Task: estimate the HSE06 on r²SCAN+rVV10 geometries result for heavily Cl-doped γ-InSe (R3m), [Cl] = 5.3×10²⁰ cm⁻³ (3.12% of Se sites) (bulk layered crystal, ordered array of neutral dopants, site bonded to 3 In in the upper half of its layer (along z), undoped r2SCAN+rVV10 lattice, no SOC) (remark: not checked against measurements).
Answer: relative band velocity at E_F (doped/undoped, with the dopant-array band-folding correction) 0.96, spectral weight of the band crossing E_F after unfolding 96 %, chlorine admixture in the band at the Fermi energy 2.7 % and wavefunction weight of the undoped band on the replaced atom at k_F 1.2 %

Task: estimate the r²SCAN+rVV10 result for the reaction O-Mn(EtCp)* + H2O + H2O → O-Mn(OH)* + EtCpH + H2O (co-reactant's ligand exchange; following O-H* + Mn(EtCp)2 → O-Mn(EtCp)* + EtCpH; the grafted Mn is bonded to one O and one OH of the surface) on OH-terminated α-cristobalite SiO2(101), 4.9 single SiOH/nm² (in-plane supercell area 1.63 nm²) (remark: not checked against measurements).
Answer: E_coads of both molecules before reaction, negative = bound -1.79 eV, energy of the separated products relative to the separated reactants 0.23 eV, E_rxn with the gaseous product still adsorbed, relative to the separated reactants -1.67 eV and overall ΔE for desorbing the two volatile by-products 1.90 eV

Task: estimate the DFT (LDA) result for (Pb, Ta) co-doped anatase TiO2 (1 Pb_Ti + 2 Ta_Ti in 16 f.u.) (most stable configuration found, fully relaxed cell, P1 symmetry, ideal anatase axes with a ≤ b) (remark: the same calculation in r2SCAN+rVV10 missed its lab check; the cell is polar, so this may be a frozen ferroelectric's response; the gap is narrow, which makes responses unsure).
Answer: soft-mode dielectric strength normalised to the sum over all polar phonons (E ∥ a) 0.10, soft-mode fraction of the ionic dielectric constant along b 0.34 and fraction of the c-axis ionic permittivity due to the soft mode 0.13

Task: estimate the LDA on r²SCAN+rVV10 geometries result for a shorted MIM structure with rhodium-terminated RhAl(001) plates and a (001)-oriented P4mm PbZr0.5Ti0.5O3 insulator (16 cation planes thick, ending in (Zr,Ti)O2 below and PbO above, ordered alloy, CsCl-type RhAl strained to fit the film, abrupt single-domain model, polarized away from the top interface) (remark: not checked against measurements; the electrode is strained by up to 5.2%; a band edge is near the Fermi level in r2SCAN+rVV10, so carriers may spill into the film).
Answer: electric field in the film perpendicular to the interfaces (positive in the polarisation direction) -4.8 MV/cm

Task: estimate the PBEsol on r²SCAN geometries result for the recoil ejection of H from the surface of initially clean asymmetric-dimer Ge(100)-p(2×2) with HF added to a coverage of 1.6 × 10¹⁴ cm⁻² (H coordinated to 1 Ge of the surface, topmost atom 0.15 Å higher, H kicked straight out along the normal, lateral cell area 1.28 nm², 0 K) (remark: the same calculation in r2SCAN missed its lab check on differences between elements' cohesive energies).
Answer: unrelaxed binding energy of H (cost of removal as a neutral atom, all atoms fixed) 3.12 eV

Q: What does r²SCAN ΔSCF on r²SCAN+rVV10 geometries give for a Mo atom (in Cl3Mo; bonded to 3 Cl, and to 4 Cu of the surface) of the adsorbed product of the step MoCl4* → MoCl3* + Cl* (earlier: MoCl5 dissociates at its bond to Cl) on clean (111) surface of copper (adsorbed at an areal density of 1.14/nm²) (remark: its lab check passed, but had no case like this; its calibration, in a metal, may not carry over; the product may have lower forms; about the mean of a spin-split line; less sure for a transition metal in a compound)?
A: The Mo 3d5/2 core-level binding energy relative to E_F (calibrated against one experimental peak) is 227.89 eV.

Task: estimate the r²SCAN+rVV10 result for the reaction Ge-Se + H2 → Ge-H + H-Se of one molecule with one Ge-Se bond in GeSe2 with an amorphous structure (post-reaction structure for a 2.37 Å scissile bond chosen as representative, where the attacked germanium had 4 Se ligands and the leaving selenium bound 2 Ge at 98° to the bond) (remark: a learned potential made the glass).
Answer: Ge(attacked)–Se(leaving) distance 3.59 Å, separation between the Ge under attack and the incoming molecule's attacking H 1.53 Å, H(attacking)–H(transferred) distance 3.71 Å and Se(leaving)–H(transferred) distance 1.48 Å

Q: What does ωB97M(2) with measured sublimation enthalpies and rev-vdW-DF2's formation energy of the solid give for the reaction 1/2 [ScCl3]2(g) + 4 SiH3N(CH3)2(g) → ScSi(s) + 4 CH3NCH2(g) + 3 SiH3Cl(g) + 7/2 H2(g) (remark: the same calculation in ωB97M-V missed its lab check)?
A: The Δ_rH(298 K) is 6.70 eV.

Task: estimate the LC-ωPBE-D3(BJ)/SMD//B3LYP-D4 with no outer waters result for the aqueous conversion of [Bi(NH3)3(H2O)5]³⁺ (distorted dodecahedral, singlet) to [Bi(NH3)3(H2O)2]³⁺ (square pyramidal, singlet) (atom balance closed with H2O(liq)) (remark: not checked against measurements).
Answer: change in standard Gibbs free energy at 25 °C -13.3 kJ/mol

Q: What does RPBE//rev-vdW-DF2 give for dissociation of adsorbed Ir(cyclo[C(CH2)CHCHCHCH]) into Ir* and cyclo[C(CH2)CHCHCHCH]* on Ir(100) (remark: this method puts whole depositions too far uphill; an adsorbate's ring lies on the surface, and has nearly left its metal)?
A: The reaction energy E_rxn, non-interacting separate adsorbates is 0.00 eV.

Q: What does DFT-PBEsol give for Os on W's site at the 1/2⟨111⟩ 71° mixed dislocation in W (space group Im-3m) (Burgers vector 1/2⟨111⟩, line along ⟨111⟩, glide plane (110), one defect per 8.2 Å of line)?
A: The d_NN(Os) in the bulk is 2.74 Å and the Lowdin charge of Os, bulk is 0.26 e.

Q: What does HISS give for a substitutional C impurity at the O site in hafnium zirconate (HfZrO4) (space group Pc) (at an O site coordinated by 2 Hf and 2 Zr (mean distance 2.19 Å), magnetic moment 1 μB in charge state +3 and 0 μB in charge state +2) (remark: it has rearranged away from the named sites; the host also self-traps holes; such barriers missed their lab check, and real ones can be far lower)?
A: The classical hole capture barrier at charge +2 from the configuration coordinate diagram is 1.14 eV and the non-radiative hole-capture barrier by Marcus theory, starting from charge state +2 is 1.16 eV.